Calculated properties

Y<sub>6</sub>P<sub>2</sub>SbAs<sub>3</sub> (Cm) / PET-OMAD-S (machine-learned potential) / bulk modulus 80 GPa
Al<sub>4</sub>Cr<sub>2</sub>Zr (I4/mmm), neutral Zr<sub>Al</sub>, supercell size: 28 atoms / DFT (r2SCAN) / density of states within about 0.4 eV of the Fermi level 0.663 states/eV per atom
U<sub>2</sub>PN<sub>2</sub> (I4/mmm) / hybrid DFT (HSE06) / net moment 0.6 μB per atom
Ni<sub>4</sub>YSb<sub>2</sub> (P4<sub>2</sub>/mnm), (0 0 1) surface, 10.0 Å thick layer / DFT (r2SCAN) / mean distance to the nearest neighbour 2.539 Å / distance between the film's outermost nuclei 8.507 Å / shortest distance between two atoms 2.422 Å
RuSrGe<sub>3</sub> (I4mm), (1 0 0) surface, 8.9 Å thick layer / vdW-DF-cx (remark: doubtful: it includes the strain energy of another functional's geometry) / surface energy 1.1 J/m²
SnZnRh (F-43m), (1 1 0) surface, 6.4 Å thick layer / hybrid DFT (HSE06) (remark: doubtful) / density of states within about 0.2 eV of the Fermi level 0.633 states/eV per atom
SnGa<sub>2</sub>Mn<sub>2</sub> (P-3m1) / DFT (PBEsol) / net moment 0.9 μB per atom
AlCo<sub>2</sub>MnSc<sub>2</sub> (C2/m) / mBEEF / net moment 0.7 μB per atom
Sn2SbTe4 (Fdd2) / DFT (PBEsol) / volume 33 Å³ per atom
Bi<sub>2</sub>CdCa<sub>2</sub> (Cmc2<sub>1</sub>), (1 0 0) surface, 7.1 Å thick layer / DFT (r2SCAN) / ionization potential 4.2 eV
SnNiTiS<sub>3</sub>, As<sub>Sn</sub> in a sheet, 1 of 6 replaced / DFT-LDA / density of states within about 0.4 eV of the Fermi level 0.406 states/eV per atom
Co3Pt2Ni3 (Pmmm) / DFT (r2SCAN) / density of states within about 0.4 eV of the Fermi level 0.866 states/eV per atom / spin polarisation near the Fermi level -68.96 % / largest spin moment on one atom 2.107 μB